PbGe2Cl6 (C2/m) | r2SCAN+rVV10 | mean atomic volume: 31.1 Å^3/atom
Ta2TiMo5 (I4/mmm) | PBEsol | mean atomic volume: 15.8 Å^3/atom
V10Si6C (P-31m) | PBEsol | mean atomic volume: 12.2 Å^3/atom
WMoTe4 (Amm2) | LDA | mean atomic volume: 25.0 Å^3/atom